{"compound": "K2TaF6 (potassium tantalum fluoride)", "space_group": "P42/mnm, #136", "method": "r²SCAN shifted to the HSE06 gap", "refractive index at 589 nm (across c)": 1.41, "refractive index at 589 nm (along c)": 1.43}
{"compound": "Ce2O2BrCl", "space_group": "P4mm, #99", "method": "r²SCAN+U shifted to the HSE06 gap", "onset of direct absorption at 1 per μm [eV]": 3.75, "onset of direct absorption at 10 per μm [eV]": 6.58, "direct absorption at 589 nm [per μm]": 0.00}
{"compound": "SrAgGa", "space_group": "P-6m2", "method": "r2SCAN meta-GGA", "remark": "metallic, and in good metals electrons carry most of the heat", "bulk over shear modulus": 2.28, "longitudinal sound speed [km/s]": 3.50, "transverse sound speed [km/s]": 1.84, "mean sound speed [km/s]": 2.06, "Debye temperature [K]": 208, "minimum lattice thermal conductivity [W/(m K)]": 0.46}
{"compound": "CaAsP", "space_group": "Cc, #9", "method": "r2SCAN meta-GGA", "mean electron effective mass [m_e]": 0.49}
{"compound": "BaAgIn2Ge (barium silver indium germanide)", "space_group": "I4mm, #107", "method": "r2SCAN meta-GGA", "mean Bader charge (Ba) [e]": 1.28, "mean Bader charge (Ag) [e]": -0.58, "mean Bader charge (In) [e]": 0.08, "mean Bader charge (Ge) [e]": -0.85}
{"compound": "TbCo3B2 (terbium cobalt boride)", "space_group": "P6/mmm, #191", "method": "r2SCAN meta-GGA", "bulk modulus [GPa]": 208}
{"compound": "AuSeO4", "space_group": "P-1, #2", "method": "r²SCAN+rVV10", "energy above hull [meV/atom]": 110, "cohesive energy [eV/atom]": 3.35, "density [g/cm³]": 6.16, "formation energy with spin-orbit coupling [eV/atom]": -0.362}
{"compound": "intermetallic Sc6Ru5Cu", "space_group": "Immm, #71", "method": "r2SCAN meta-GGA", "shear modulus [GPa]": 58.9, "Young's modulus [GPa]": 155, "Poisson ratio": 0.32, "density [g/cm³]": 7.10, "hydrostatic bulk modulus [GPa]": 141, "universal anisotropy index": 0.26}
{"compound": "Ba3Rh2O9 (barium rhodium oxide)", "space_group": "R-3c, #167", "method": "r2SCAN meta-GGA", "volume [Å³/atom]": 14}
{"compound": "C12H12ClFN2O3", "space_group": "P-1, #2", "method": "r²SCAN+rVV10", "energy above hull [meV/atom]": 325, "cohesive energy [eV/atom]": 4.82, "density [g/cm³]": 1.57}
{"compound": "C17H12ClNO5", "space_group": "P-1, #2", "method": "HSE06 hybrid DFT", "calculated least direct gap [eV]": 3.74, "calculated band gap with spin-orbit coupling [eV]": 3.68}
{"compound": "Y2Pt3Al9", "space_group": "C2/c", "method": "r2SCAN meta-GGA", "nearest neighbours (Pt–Al) [Å]": 2.55, "nearest neighbours (Y–Al) [Å]": 3.02}
{"compound": "Na2Si2Se5", "space_group": "Cmcm, #63", "method": "r²SCAN+rVV10", "volume [Å³/atom]": 26}
{"compound": "Cs3Ce3ThSe8 (cesium cerium thorium selenide)", "space_group": "R-3m, #166", "method": "r²SCAN+rVV10", "energy above hull [meV/atom]": 11, "cohesive energy [eV/atom]": 4.90, "density [g/cm³]": 5.03, "formation energy with spin-orbit coupling [eV/atom]": -2.014}
{"compound": "Sc2MgCBi", "space_group": "P4/mmm, #123", "method": "r2SCAN meta-GGA", "mean Bader basin volume (Sc) [Å³]": 11.8, "mean Bader basin volume (Mg) [Å³]": 6.1, "mean Bader basin volume (C) [Å³]": 20.9, "mean Bader basin volume (Bi) [Å³]": 42.3}
{"compound": "C10H6AgNO2", "space_group": "C2/c, #15", "method": "r²SCAN+rVV10", "nearest neighbours (C–H) [Å]": 1.08, "nearest neighbours (C–O) [Å]": 1.26, "nearest neighbours (C–N) [Å]": 1.32, "nearest neighbours (C–C) [Å]": 1.37, "nearest neighbours (Ag–O) [Å]": 2.22}
{"compound": "ordered SiSe0.5S1.5", "space_group": "Cm, #8", "method": "r²SCAN+rVV10", "field gradient Vzz (Si) [×10²¹ V/m²]": -0.40, "field gradient's asymmetry (Si)": 0.66, "field gradient Vzz (Se) [×10²¹ V/m²]": -31.7, "field gradient's asymmetry (Se)": 0.41}
{"compound": "Sc4PtGa12", "space_group": "Im-3m", "method": "r2SCAN meta-GGA", "mean Bader charge (Sc) [e]": 1.47, "mean Bader charge (Pt) [e]": -1.36, "mean Bader charge (Ga) [e]": -0.38}
{"compound": "intermetallic ZrCo3", "space_group": "R-3m, #166", "method": "r2SCAN meta-GGA", "states at the Fermi level per eV per atom of its element (Zr 4d)": 0.70, "states at the Fermi level per eV per atom of its element (Co 3d)": 1.02}
{"compound": "K2Na2Sm4Nb2O13", "space_group": "C2/c, #15", "method": "r2SCAN meta-GGA", "bulk modulus [GPa]": 92}
{"compound": "intermetallic Zr2RuIn", "space_group": "P2/m, #10", "method": "r2SCAN meta-GGA", "interband ε2 (3 eV)": 18, "interband ε2 (5 eV)": 14}
{"compound": "C18H9BBrF2N3", "space_group": "P-1, #2", "method": "r²SCAN+rVV10", "mean Bader charge (C) [e]": 0.16, "mean Bader charge (H) [e]": 0.10, "mean Bader charge (B) [e]": 2.43, "mean Bader charge (N) [e]": -1.45, "mean Bader charge (Br) [e]": -0.07, "mean Bader charge (F) [e]": -0.86}
{"compound": "Rb2AgVSe4", "space_group": "Fddd", "method": "r²SCAN+rVV10", "electron mass (along a) [m_e]": 3.2, "electron mass (along b) [m_e]": 4.3, "electron mass (along c) [m_e]": 9.3}
{"compound": "intermetallic Ba3PtGa3", "space_group": "C2/m, #12", "method": "r2SCAN meta-GGA", "formation energy [eV/atom]": -0.6}
{"compound": "ordered HfAs0.5P0.5", "space_group": "P63/mmc, #194", "method": "r2SCAN meta-GGA", "colour CIELAB (L*)": 74, "colour CIELAB (a*)": 0.00, "colour CIELAB (b*)": 2, "colour CIELAB (C*)": 2}
{"compound": "MgMnWO6 (magnesium manganese tungsten oxide)", "space_group": "P42nm, #102", "method": "HSE06 hybrid DFT", "sizes of the largest moments within atomic spheres (Mn) [μB]": 2.62}
{"compound": "C20H15FN2O2", "space_group": "P-1, #2", "method": "r²SCAN+rVV10", "hole mass (at 11° from the normal to the ac plane) [m_e]": 5.8, "hole mass (at 10° from a) [m_e]": 8.8, "hole mass (at 3° from the normal to the ab plane) [m_e]": 37}
{"compound": "ScAuIn", "space_group": "P63/mmc", "method": "r2SCAN meta-GGA", "mean Bader basin volume (Sc) [Å³]": 11.3, "mean Bader basin volume (Au) [Å³]": 27.3, "mean Bader basin volume (In) [Å³]": 21.9}
{"compound": "intermetallic Sr3Pt2In3", "space_group": "C2/m, #12", "method": "r2SCAN meta-GGA", "volume [Å³/atom]": 29}
{"compound": "Co3Zn5", "space_group": "Cmmm", "method": "r2SCAN meta-GGA", "mean Bader basin volume (Co) [Å³]": 12.6, "mean Bader basin volume (Zn) [Å³]": 12.4}
{"compound": "CdZnTeSe", "space_group": "R3m, #160", "method": "HSE06 hybrid DFT", "calculated least direct gap [eV]": 1.65, "calculated band gap with spin-orbit coupling [eV]": 1.38, "calculated least direct gap with spin-orbit coupling [eV]": 1.38}
{"compound": "NaLiTiS3 (sodium lithium titanium sulfide)", "space_group": "P21/m, #11", "method": "r2SCAN meta-GGA", "electrons per atom (filled shells, Ti 3d)": 2.6, "electrons per atom (filled shells, S 3p)": 4.9, "band centre from the valence band top (filled shells, S 3p) [eV]": -2.23}